First-principles data

crystal & system & functional & remark & O–H bond length [Å] & O–Si bond length [Å] & surface–adsorbate O–Hf bond length [Å] \\
\hline
α-cristobalite SiO₂(101) with OSiMe3 and OH coverages of 2.4 and 2.4 nm⁻² & surface O atom (bonded to H and Si, and to Hf of the adsorbate; 3.3 Å below the adsorbate-free surface's top heavy atom) beside intact adsorbed HfF4, adsorbed at a surface density of 0.61 × 10¹⁴ per cm² & r2SCAN+rVV10 & one of several forms of this termination & 0.97 & 1.67 & 2.31 \\